First-principles data

1. Bi$_{2}$SeTe$_{2}$, two-dimensional (2D) nanosheet, bilayer, parallel stacking, Te over Bi: LDA calculated band-gap energy 0.59 eV
2. ZrTi2VSi4 (space group Pmmm): PBEsol mean density of states in a window of roughly ±0.4 eV centred on E$_{F}$ 0.617 states/eV per atom
3. cubic Li$_{2}$Zn$_{3}$Te$_{4}$ (space group P$\bar{4}$3m): PET-OMAD-S (machine-learned potential) G$_{VRH}$ 15.85 GPa, VRH Young's modulus 41.53 GPa, c$_{11}$ 53.09 GPa, c$_{12}$ 28.19 GPa, c$_{44}$ 18.62 GPa, highest Γ-point phonon frequency of the simulation cell 351.1 cm-1
4. BiSbSTe$_{2}$, two-dimensional (2D) nanosheet, two monolayers stacked with a 180° twist, tellurium above sulfur: PBE+D3(BJ) calculated band-gap energy 0.53 eV
5. monoclinic ordered In$_{0.5}$Al$_{0.25}$Ga$_{0.25}$P$_{0.5}$As$_{0.5}$ (space group Pm), 1/1 superlattice: GFN1-xTB (tight binding) atomic volume 23.9 A^3/atom
6. SnBiSbTe$_{4}$, two-dimensional (2D) nanosheet, 180°-twisted bilayer, Te-on-Te stacking: r2SCAN+rVV10 (remark: doubtful) ionisation energy 5.23 eV
7. rock-salt SrSe (space group Fm-3m): AM05 directional harmonic mean hole mass ⟨1/m$_{h}$*⟩⁻¹ 0.420 m0
8. Ta2CuLiO6 (space group R32), 1/1 superlattice: HSE06 calculated band-gap energy 2.21 eV
9. rhombohedral TiCrCoNiSb$_{2}$ (space group R3m), 1/1 superlattice: LDA mean density of states in a window of roughly ±0.4 eV centred on E$_{F}$ 0.557 states/eV per atom, spin polarisation of the electronic states near the Fermi level 80.62 %, highest spin magnetic moment among all atomic sites 2.639 μB
10. cubic MgInNb$_{6}$ (space group Pm$\bar{3}$), 1/1 superlattice: PBE+SOC (remark: doubtful: the average over energy may be far from the value at the Fermi level itself, and can even change the other way) mean density of states in a window of roughly ±0.4 eV centred on E$_{F}$ 1.345 states/eV per atom
11. orthorhombic CuGaSeS (space group I2$_{1}$2$_{1}$2$_{1}$), 1/1 superlattice: r2SCAN directional harmonic mean hole mass ⟨1/m$_{h}$*⟩⁻¹ 0.295 m0
12. orthorhombic LaYRh$_{2}$As$_{2}$ (space group Imm2), 1/1 superlattice: PET-OMat-S (machine-learned potential) Θ$_{D}$ (elastic) 209.2 K
13. trigonal In$_{2}$AlAs$_{2}$Sb (space group P3m1): PBE (remark: doubtful: it includes the strain energy of another functional's geometry) ΔE$_{f}$ -0.22 eV atom⁻¹
14. tetragonal BInP$_{2}$ (space group P$\bar{4}$m2): PET-MAD-S 1.6 (machine-learned potential) c$_{44}$ 72.60 GPa, highest Γ-point phonon frequency of the simulation cell 660.3 cm-1, Hill-averaged Poisson ratio 0.260, estimated Vickers hardness (empirical correlation) 8.788 GPa, isotropic aggregate V$_{P}$ 6.407 km/s, transverse sound velocity v$_{t}$ of the polycrystalline aggregate 3.648 km/s
15. 6R-tantalum disulfide: rev-vdW-DF2 mean density of states in a window of roughly ±0.4 eV centred on E$_{F}$ 0.512 states/eV per atom
16. rhombohedral ScInAlGaO$_{6}$ (space group R3), 1/1 superlattice: PBEsol electron band mass 0.33 m0
17. monoclinic ordered Ge$_{0.5}$Sn$_{0.5}$O$_{2}$ (space group P2$_{1}$/m): RPBE ΔE$_{f}$ -1.24 eV atom⁻¹
18. monoclinic ZnSiS$_{3}$ (space group Cc): PBEsol calculated band-gap energy 2.47 eV
19. WSeTe, two-dimensional (2D) nanosheet: HSE06 (remark: doubtful) ionisation energy 5.66 eV
20. rhombohedral Cs$_{2}$SnBr$_{3}$Cl$_{3}$ (space group R$\bar{3}$m), 2/2 superlattice: r2SCAN atomic volume 34.5 A^3/atom
21. rhombohedral BiRuO$_{3}$ (space group R3c): r2SCAN (remark: doubtful: the average over energy may be far from the value at the Fermi level itself, and can even change the other way) mean density of states in a window of roughly ±0.4 eV centred on E$_{F}$ 0.555 states/eV per atom
22. CuAu-ordered AlGaN2 (space group P-4m2), 1 + 1 superlattice: PBE directional harmonic mean hole mass ⟨1/m$_{h}$*⟩⁻¹ 0.501 m0
23. monoclinic BaNiPdAs$_{2}$ (space group P2$_{1}$/m), 1/1 superlattice: PBE atomic volume 21.5 A^3/atom
24. triclinic ordered CdPbS$_{0.5}$Se$_{0.5}$Te (space group P1), 2/2 superlattice: PBE atomic volume 30.5 A^3/atom